Calculated properties

crystal & space group & system & functional & remark & result \\
\hline
orthorhombic Ni$_{11}$AsSi$_{4}$ & Ama2 & distant dopant pair & hybrid DFT (HSE06) & doubtful: it includes the strain energy of another functional's geometry & pair interaction energy E$_{int}$ (negative values indicate attraction) 0.581 eV \\
TiTaW2 & P-3m1 & neutral W vacancy (next to 4 Ti and 4 W), 36-atom cell & DFT (r2SCAN) & - & average DOS within approximately ±0.4 eV of the Fermi level 1.023 states/eV per atom \\
monoclinic LaSbP$_{2}$ & Cm & (010) face, 15.9 Å slab & LAK & - & ionization potential 4.5 eV \\
tetragonal Al$_{12}$Nb$_{5}$Ti$_{6}$Ta & I4mm & - & hybrid DFT (HSE06) & - & average DOS within approximately ±0.4 eV of the Fermi level 0.473 states/eV per atom \\
tetragonal Ga$_{4}$Ba & I4/mmm & (100) face, 11.3 Å slab & r2SCAN+SOC & - & electron work function 3.5 eV \\
triclinic AgBSe$_{2}$ & P-1 & - & r2SCAN+D3(BJ) & - & electron band mass 0.33 mₑ \\
tetragonal Gd$_{2}$O$_{2}$Te & I4/mmm & (101) face, 11.2 Å slab & DFT (r2SCAN) & - & γ$_{surf}$ 1.0 J m⁻² \\
Ge3N4 & I41/amd & B substituting for Ge (4-fold site), 1 in 12 & DFT (r2SCAN) & - & a-axis lattice constant 5.737 Å; lattice constant c 8.164 Å; ⟨d$_{NN}$⟩ (dopant site, 4-fold coordination) 1.714 Å; per-atom volume change ΔV/V$_{0}$ -3.365 % \\
tetragonal Pt$_{5}$V$_{4}$Nb & P4/mmm & Au at the Pt position (site 3 of 3), 20% Au doping & DFT (LDA) & - & average DOS within approximately ±0.4 eV of the Fermi level 0.925 states/eV per atom \\
tetragonal Bi$_{2}$MnS$_{4}$ & I4$_{1}$/amd & Ag at the Mn position, substituted fraction x = 1/4 & PBEsol+DMFT & - & highest long-lived on-site d-electron moment in the paramagnetic (PM) phase 4.657 μ_B; largest instantaneous d-shell magnetic moment 4.696 μ_B \\
CsNa2Bi & P-3m1 & (10-11) surface, 8.9 Å film & sX-LDA & - & EA 2.7 eV \\
trigonal ordered AlP$_{0.5}$As$_{0.5}$ & P3m1 & neutral interstitial As, 64-atom cell, chemical potentials of the pure elements & DFT (PBEsol) & - & formation energy 3.0 eV \\
V3Fe3Al2 & R3m & neutral V-on-Al antisite (next to 7 Fe and 7 V), 32-atom cell, from the pure elements & r2SCAN+rVV10 & doubtful: it includes the strain energy of another functional's geometry & formation energy 1.0 eV \\
tetragonal CuPt$_{5}$ & P4/mmm & - & r2SCAN+D3(BJ) & - & average DOS within approximately ±0.4 eV of the Fermi level 1.262 states/eV per atom \\
TiSi2-type Al$_{2}$Ru & - & Zr at the Al position, substituted fraction x = 1/16 & optB88-vdW & doubtful: it includes the strain energy of another functional's geometry & substitution energy 1.7 eV \\
orthorhombic Al$_{2}$SiO$_{5}$ & Pnnm & H at the O position (site 4 of 4), substituted fraction x = 1/20 & r2SCAN+D3(BJ) & - & substitution energy 7.6 eV \\
hexagonal Co$_{3}$Ta$_{2}$Si & P6$_{3}$/mmc & Ga at the Si position, substituted fraction x = 1/6 & DFT (PBEsol) & - & substitution energy 1.4 eV \\
tetragonal RuCaB & P4/nmm & (101) face, 10.6 Å slab & hybrid DFT (HSE06) & - & calculated E$_{gap}$ 0.0 eV \\
cubic GaCr$_{2}$Se$_{4}$ & Fd-3m & - & HISS & - & largest atomic spin magnetic moment 3.394 μ_B \\
MgAl2Se2Te2 & C2 & - & DFT (PBEsol) & doubtful & m$_{h}$* (harmonic average over directions) 0.375 mₑ \\
orthorhombic ordered Cs$_{0.5}$Rb$_{0.5}$NaSe$_{0.5}$S$_{0.5}$ & Imm2 & - & hybrid DFT (HSE06) & - & mean atomic volume 31 Å³ per atom \\
rhombohedral PuCaO$_{4}$ & R-3m & (11-20) face, 5.8 Å slab & DFT (r2SCAN) & - & largest atomic spin magnetic moment 3.262 μ_B \\
orthorhombic Mo$_{14}$NbTi & Cmmm & neutral Mo vacancy defect (site 6 of 6), 32-atom cell, chemical potentials of the pure elements & DFT (PBEsol) & - & formation energy 3.4 eV \\
cubic Co$_{7}$Zr$_{4}$Ge$_{6}$ & Im-3m & Ca at the Zr position, substituted fraction x = 1/8 & AM05 & doubtful: the average over energy may be far from the value at the Fermi level itself, and can even change the other way & average DOS within approximately ±0.4 eV of the Fermi level 0.506 states/eV per atom \\
LaIrGeN & - & (100) film, about 10 Å thick (on the ordered crystal's own axes), with Pd for the outermost Ir & hybrid DFT (HSE06) & - & average DOS within approximately ±0.2 eV of the Fermi level 0.282 states/eV per atom \\
rhombohedral Zr$_{3}$C & R-3m & (11-20) face, 9.7 Å slab & DFT (LDA) & doubtful: it includes the strain energy of another functional's geometry & γ$_{surf}$ 2.2 J m⁻² \\
Zn2HfSiO6 & R3 & - & hybrid DFT (HSE06) & - & calculated E$_{gap}$ 5.4 eV \\
Hf2Co3Al & P63/mmc & (10-10) surface, 13.0 Å film & AM05 & - & electron work function 3.4 eV \\
rhombohedral In$_{3}$Se & R-3m & (11-20) face, 5.9 Å slab & hybrid DFT (HSE06) & - & calculated E$_{gap}$ 0.0 eV \\
Ta4Cr2C3 & P3m1 & Hf substituting for Ta (site 4 of 4), 1 in 16 & PET-OMat-S (machine-learned potential) & - & substitution energy 0.2 eV \\
rhombohedral Zr$_{2}$HfSrN$_{4}$ & R3m & Ti at the Zr position (site 2 of 2), substituted fraction x = 1/8 & DFT (PBEsol) & - & substitution energy 0.7 eV \\
monoclinic NbInSr$_{2}$O$_{6}$ & P2$_{1}$/c & (010) face, 5.8 Å slab & DFT (r2SCAN) & - & calculated minimum direct band gap 3.383 eV \\